adsorbate-free Cu(111) against model SiOCH (methylated a-SiO2, 2.8 Si-bound CH3 and 1.4 OH per square nanometre), initial uptake of bis(cyclopentadienyl)cobalt after the inhibitor acetic acid (100 Pa; a full layer wherever it stays), precursor at 10 Pa | transition-state theory on rev-vdW-DF2//r2SCAN+rVV10 (no better than guessing on published processes) (remark: this method missed its lab check on sticking probabilities; first steps on ideal surfaces, not a film's selectivity; one patch of a glass that a learned potential made; the slab may have a lower form; this approach missed its lab check on selectivity; uptake on Cu(111) may be too low; uptake on SiOCH is rough) | log10 of the uptake rate ratio of Cu(111) to SiOCH at 350 °C 9.2